Computed values

Calculations on a neutral B interstitial in Ta5NbC6 in P-3m1 (48-atom cell, from the pure elements) with r²SCAN-L (remark: doubtful: it includes the strain energy of another functional's geometry) yield a formation energy of 3.70 eV.
With r²SCAN, we obtain for the (101) surface of V-Mo-Rh compound V3Mo2Rh in P4/mmm (thickness t = 11.5 Å) a mean distance to the nearest neighbour of 2.525 Å, a distance between the film's outermost nuclei of 10.21 Å and a shortest distance between two atoms of 2.388 Å.
Calculations on a neutral H vacancy (site 2 of 2) in CsH4AlO2F4 in C2/c (24-atom cell, from the pure elements) with MACE-MPA-0 (machine-learned potential) yield a formation energy of 2.65 eV.
Calculations on the (10-11) surface of Ca4Au2Ge (calcium gold germanide) in R-3m (thickness t = 8.6 Å) with PET-OMat-S (machine-learned potential) yield a surface energy of 0.55 J/m2.
Calculations on a film, in (10-10) orientation, of Hf6AgSb2 (hafnium silver antimonide) (~13 Å thick, indexed on the ordered crystal's axes, outermost Hf replaced by Zr) with r²SCAN yield a theoretical band gap of 0.00 eV.
Calculations on Hf2S3Se3Ti in R3 with HSE06+D3 yield a density of 5.927 g/cm³, a mean distance to the nearest neighbour of 2.497 Å, a lattice constant a of 6.243 Å, a lattice constant c of 18.37 Å and a mean distance from Hf to its 6 nearest neighbours of 2.584 Å.
Calculations on ZnBi2MnO6 (zinc bismuth manganese oxide) in R3 with r²SCAN yield a largest spin moment on one atom of 2.621 μB.
In experiments on undoped TaNO (P21/c), the band gap is 2.5 eV. With GGA-PBEsol, we obtain for La substituting for Ta in β-TaNO in P21/c (1 in 8) a theoretical widest gap near the Fermi level of 1.831 eV and a theoretical gap between filled and empty levels of 1.831 eV.